DFT results

r2SCAN meta-GGA predicts that an H atom (neighbours Zn at 1.61 Å (which has 2 O), In at 1.83 Å (4 O); nearest O at 2.48 and 2.81 Å) at an O vacancy holding one H (charge 0; as H on metal; the missing O was bonded to 2 In and 1 Zn; nearest metals Zn at 1.8 Å, In at 2.1 Å, In at 2.4 Å, Zn at 2.9 Å and Ga at 3.6 Å) in amorphous In-Ga-Zn-O (In:Ga:Zn = 2:1:2) (remark: a learned potential made the glass; this form is never the stable one in HSE06) has a net s spin on the atom (in its PAW sphere) of 0.018 electrons.